Computed values

## tetragonal SrCuSF (P4/nmm, no. 129), P-on-S substitution, 1/8 substitution
WC results
remark: doubtful: it includes the strain energy of another functional's geometry
substitution energy: 1.6 eV

## MgCdZn2O4 (P-42m), Bi substituting for Mg, 1 in 4
r²SCAN results
substitution energy: 5.0 eV

## tetragonal HfTiNiSi2 (I-4m2, no. 119), Sc-on-Hf substitution, 1/5 substitution
vdW-DF2 results
substitution energy: -0.7 eV

## monoclinic Co5NiAg2 (Cm, no. 8), Pt-on-Ag substitution (next to 2 Ag and 11 Co), 1/6 substitution
r²SCAN results
remark: doubtful: it includes the strain energy of another functional's geometry
substitution energy: -1.3 eV

## rhombohedral Si6C (R3m, no. 160), Ge-on-C substitution (site 1 of 2), 1/8 substitution
AM05 results
remark: doubtful: it includes the strain energy of another functional's geometry
substitution energy: -2.0 eV

## cubic Yb3InC (Pm-3m, no. 221), Mg-on-In substitution, 1/8 substitution
GGA-PBEsol results
substitution energy: 1.0 eV

## tetragonal SrIr2As2 (I4/mmm, no. 139), Al-on-As substitution, 1/10 substitution
PET-MAD-S 1.6 (machine-learned potential) results
substitution energy: -0.5 eV

## fergusonite YNbO4 (C2/c), Gd substituting for Nb, 1 in 4
HSE results
remark: doubtful: it includes the strain energy of another functional's geometry
substitution energy: 4.3 eV